Calculated properties

Formula; System; Theory; Bond order (Wiberg) of the Si–O linkage to the departing fragment; IAO charge on the central Si atom [e]; net atomic charge of the leaving O from IAO population analysis [e]
first intermediate in the aqueous cleavage of the Si-O bond of Si(NHSiH3)2(OH)-OSiH3 (a cluster model of silicon oxynitride) by water (helped by H3PO4); "3 further explicit waters, etchant at 1 mol/L, associative path; at this point: adduct"; ωB97M-V/SMD//B3LYP-D4; 0.67; 1.80; -1.01